Computed values

formula & symmetry & case & functional & remark & result \\
\hline
Ru & P63/mmc & Ir on Ru's site at the top of the slip by 1/3[-12-10] on (10-10) & r2SCAN & not checked against measurements; the reference site may not be converged & E_seg at the site nearest the fault plane, negative for binding -0.015 eV \\
GaN & P63mc & P on N's site at the I1 stacking fault on (0001), charge 0 & PBEsol on r2SCAN geometries & not checked against measurements & E_seg at the site nearest the fault plane, negative for binding -0.048 eV \\
Cu & Fm-3m, #225 & Pb solute atom at an Cu lattice site, coherent TB on (111), & PBEsol on r2SCAN geometries & not checked against measurements & E_seg at the site nearest the fault plane, negative for binding -0.062 eV \\
SiC & F-43m & Hf on Si's site at the intrinsic stacking fault on (111), charge 0 & r2SCAN (VASP) & not checked against measurements & E_seg at the site nearest the fault plane, negative for binding -0.205 eV; segregation energy at the lowest-energy site near the fault (negative = bound) -0.213 eV; change in the fault energy per 1% of sites (of the Si sites, estimated for a dilute random solution) -6.3 mJ/m² \\
ZnO & P63mc, #186 & (0001) intrinsic stacking fault of type I1 with an He interstitial, q = 0 & r2SCAN & not checked against measurements & E_seg at the most favorable fault site, negative for attraction to the fault 0.279 eV; segregation energy at the lowest-energy site near the fault (negative = bound) -0.001 eV \\
Ge & Fd-3m, #227 & interstitial Ag atom at a coherent twin interface on the (111) plane, q = +1 & PBEsol on rescaled r2SCAN geometries (VASP) & not checked against measurements & E_seg at the most favorable fault site, negative for attraction to the fault -0.167 eV \\
AlN & P63mc, #186 & Y substituting for Al at the I1 intrinsic stacking fault on (0001), q = 0 & PBEsol on r2SCAN geometries & not checked against measurements & E_seg at the site nearest the fault plane, negative for binding -0.081 eV \\
Si & P63/mmc & B on Si's site at the I3 (T2) stacking fault on (0001), charge -1 & PBEsol on rescaled r2SCAN geometries (VASP) & not checked against measurements & E_seg at the site nearest the fault plane, negative for binding -0.014 eV; segregation energy at the lowest-energy site near the fault (negative = bound) -0.043 eV \\